Q: What does r²SCAN+U+rVV10 give for monoclinic KHgNiCl₆ (C2, monoclinic)?
A: The local magnetic moment on Hg is -0.12 μB and the local magnetic moment on Ni is 1.62 μB.

Task: estimate the r2SCAN result for monoclinic Ni₄B₃.
Answer: average net Bader charge per Ni atom 0.17 e and average net Bader charge per B atom -0.22 e

Task: estimate the r2SCAN result for monoclinic Cd₂(SeO₄)(OH)₂ (C2/c, monoclinic).
Answer: computed minimum direct energy gap 2.82 eV

Q: What does r2SCAN give for monoclinic K₂CmF₇ (C2/c, monoclinic)?
A: The hole eff. mass (5° from bc-plane normal) is 11 mₑ and the m_h* (5° from c) is 37 mₑ.

Q: What does r²SCAN+rVV10 give for orthorhombic Ho₂Se₃ (Fddd, orthorhombic)?
A: The electron effective mass along b is 0.32 mₑ, the electron effective mass m_e* along the a direction is 0.41 mₑ and the electron m* (∥ c) is 0.44 mₑ.

Q: What does r2SCAN give for rhombohedral Ca₂BiInO₆ (R3̄, rhombohedral)?
A: The principal EFG component V_zz at the O site is 10.4 ×10²¹ V/m², the electric field gradient asymmetry η at the oxygen nucleus is 0.08, the size of the O NMR quadrupolar coupling C_Q is 6.43 MHz and the highest O NQR frequency is 1.93 MHz.

Task: estimate the r2SCAN result for orthorhombic ZrTa₂Ga (Cmcm, orthorhombic).
Answer: ε_2 at 0.5 eV excluding the intraband (Drude) term 75, ε_2 at 0.75 eV excluding the intraband (Drude) term 48, ε_2 at 1 eV excluding the intraband (Drude) term 32, ε_2 at 1.25 eV excluding the intraband (Drude) term 27, ε_2 at 1.5 eV excluding the intraband (Drude) term 22 and ε_2 at 2 eV excluding the intraband (Drude) term 17

Q: What does r2SCAN give for tetragonal ScIn₂ (I4₁/amd, tetragonal)?
A: The principal EFG component V_zz at the Sc site is -0.68 ×10²¹ V/m², the electric field gradient asymmetry η at the scandium nucleus is 0.53, the size of the Sc NMR quadrupolar coupling C_Q is 3.63 MHz and the highest Sc NQR frequency is 0.754 MHz.